Computed values

LiMnAu4Zn2 (P4/mmm) by DFT (r2SCAN) (remark: not the ground state) => formation energy -0.37 eV per atom
Cd2HgS2Te (I-4m2) by PET-OMat-S (machine-learned potential) => formation energy -0.39 eV per atom
orthorhombic Au₂InMn (Pmmm, no. 47) by TM (remark: doubtful: it includes the strain energy of another functional's geometry) => formation energy -0.10 eV per atom
orthorhombic AlCuNb (Imma, no. 74) by DFT (LDA) (remark: doubtful: it includes the strain energy of another functional's geometry) => formation energy -0.31 eV per atom
orthorhombic Mg₂O₇Zn₅ (Imm2, no. 44), Imm2-ordered, unlike-pair fraction 48% by MACE-MPA-0 (machine-learned potential) => formation energy -1.91 eV per atom
SrMnSb2 (P4/nmm) by DFT (LDA) => formation energy -0.44 eV per atom
monoclinic AgCa₂InTe₄ (P2/m, no. 10) by DFT-PBEsol => formation energy -0.79 eV per atom
tetragonal Mn₂PdTa₃ (P4/mmm, no. 123) by MACE-MPA-0 (machine-learned potential) => formation energy -0.25 eV per atom
rhombohedral MgPb₄S₅ (R3̄m, no. 166) by MACE-MPA-0 (machine-learned potential) => formation energy -0.68 eV per atom
Sc5AsS4 (Immm) by MACE-MPA-0 (machine-learned potential) => formation energy -1.78 eV per atom
Ag2ZnSiTe4 (I-4) by hybrid DFT (HSE06) => formation energy -0.30 eV per atom
orthorhombic LaMg₂Pt (Cmcm, no. 63) by hybrid DFT (HSE06) => formation energy -0.79 eV per atom
orthorhombic Ru₆Si₅Ti (Cmmm, no. 65) by mBEEF (remark: doubtful: it includes the strain energy of another functional's geometry) => formation energy -0.78 eV per atom
tetragonal BeMn₃Te₄ (P4̄m2, no. 115) by SevenNet-0 (machine-learned potential) (remark: not the ground state) => formation energy -0.16 eV per atom
tetragonal NiOs₂W (P4/mmm, no. 123) by DFT (LDA) (remark: doubtful: it includes the strain energy of another functional's geometry) => formation energy 0.02 eV per atom
tetragonal Ge₅MoRh₄ (P4/mmm, no. 123) by DFT (LDA) => formation energy -0.29 eV per atom
tetragonal B₅Bi₂PSb₂ (I4̄m2, no. 119) by DFT-PBEsol => formation energy 0.49 eV per atom
monoclinic S₆Sr₃W (C2/m, no. 12) by DFT-PBEsol => formation energy -1.32 eV per atom
cubic S₃SnSr (Pm3̄m, no. 221) by DFT (LDA) => formation energy -0.95 eV per atom
monoclinic Al₂As₅Ga₂In₃Sb₂ (Cm, no. 8) by DFT-PBEsol => formation energy -0.20 eV per atom
tetragonal Al₆LuY (P4/mmm, no. 123) by LAK (remark: doubtful: it includes the strain energy of another functional's geometry) => formation energy -0.42 eV per atom
trigonal Cd₂CsNaSb₂ (P3̄m1, no. 164) by DFT (r2SCAN) => formation energy -0.48 eV per atom
rhombohedral CoF₆Mn (R3̄, no. 148) by DFT-PBEsol => formation energy -2.12 eV per atom
WSi (P4/nmm) by MACE-MPA-0 (machine-learned potential) => formation energy -0.25 eV per atom
monoclinic Cu₄Fe₂S₃Se (Cm, no. 8) by DFT (r2SCAN) => formation energy -0.13 eV per atom
rhombohedral Mo₃Ru₄Zn (R3̄m, no. 166) by DFT (r2SCAN) => formation energy 0.10 eV per atom
ScZrBi (I4/mmm) by revTPSS (remark: doubtful: it includes the strain energy of another functional's geometry) => formation energy -0.56 eV per atom
Ti4InAs3 (P63/mmc) by DFT (r2SCAN) => formation energy -0.79 eV per atom
rhombohedral Co₄Cu (R3̄m, no. 166) by BEEF-vdW (remark: doubtful: it includes the strain energy of another functional's geometry) => formation energy 0.08 eV per atom
rhombohedral C₂Ge₅Si₄Sn₃ (R3m, no. 160) by PET-OMAD-S (machine-learned potential) => formation energy 0.38 eV per atom
orthorhombic As₄BePb₂Zn (Ama2, no. 40) by DFT (r2SCAN) => formation energy -0.10 eV per atom
monoclinic CaCoS₆Sr₂ (P2₁/c, no. 14), ferromagnetic order by DFT (r2SCAN) => formation energy -1.39 eV per atom